[r2SCAN meta-GGA] Ti2ReB2 in P4/mbm: room-temperature resistivity = 11 micro-ohm cm
[DFT (PBEsol)] Ti3GeC2 MAX phase: room-temperature resistivity = 15 micro-ohm cm [experiment: resistivity 28.6 μΩ cm (ceramic)]